Calculated properties

HSE06 gives CuVS2 [R3m, rhombohedral] a calculated energy gap of 1.38 eV.
HSE06 predicts that Rb2NaFeO4 [C2, monoclinic] has a calculated energy gap of 2.25 eV.